First-principles data

Q: What does LAK on r²SCAN geometries give for a hydroxyl's H at interstitial H (charge +1) in amorphous indium gallium zinc oxide with an atomic ratio of In:Ga:Zn = 3:1:1 (remark: such values missed their lab check, which had only other elements; a learned potential made the glass; some sites aren't minima in HSE06; some sites include a lasting rearrangement of the glass)?
A: The magnitude of the ²H NQCC C_Q, 32-site average is 0.242 MHz, the ²H nuclear quadrupole coupling constant C_Q (absolute value, minimum over 32 sites) is 0.135 MHz, the ²H C_Q magnitude (max. of 32 sites) is 0.303 MHz, the ²H C_Q magnitude std. dev. (1σ, 32 sites) is 0.041 MHz, the ²H nuclear quadrupole coupling constant C_Q for H on O coordinated to 2 In and 1 Zn (mean absolute value, 5 sites) is 0.261 MHz and the ⟨abs(C_Q)⟩ of ²H over 13 sites whose O is bonded to 3 In is 0.238 MHz.

Q: What does r2SCAN meta-GGA give for a hydroxyl's H at interstitial H (charge -1; with two electrons trapped on metals) in amorphous indium gallium zinc oxide with an atomic ratio of In:Ga:Zn = 4:1:1 (remark: such values missed their lab check, which had only other elements; a learned potential made the glass; some sites may ionize in a larger cell; some sites aren't minima in HSE06; most sites include a lasting rearrangement of the glass; most sites are probably less stable than at charge +1)?
A: The ⟨abs(C_Q)⟩ of ²H over 7 sites whose O is bonded to 3 In is 0.247 MHz.